At the r²SCAN level, Ba2Pd6BiAs in R-3m, no. 166 shows a mean Bader charge on barium atoms of 1.36 e, a mean Bader charge on palladium atoms of -0.44 e, a mean Bader charge on bismuth atoms of 0.00 e and a mean Bader charge on arsenic atoms of -0.07 e.

At the r²SCAN level, Hf3CoB7 in Cmcm, no. 63 shows a mean Bader charge on hafnium atoms of 1.68 e, a mean Bader charge on cobalt atoms of 0.22 e and a mean Bader charge on boron atoms of -0.75 e.

At the r2SCAN+U level, VWF6 in R-3 shows a mean Bader charge on vanadium atoms of 1.74 e, a mean Bader charge on tungsten atoms of 2.71 e and a mean Bader charge on fluorine atoms of -0.74 e.

At the r²SCAN level, Sr2Ga2S5 in Pbca, no. 61 shows a mean Bader charge on strontium atoms of 1.57 e, a mean Bader charge on gallium atoms of 1.31 e and a mean Bader charge on sulfur atoms of -1.15 e.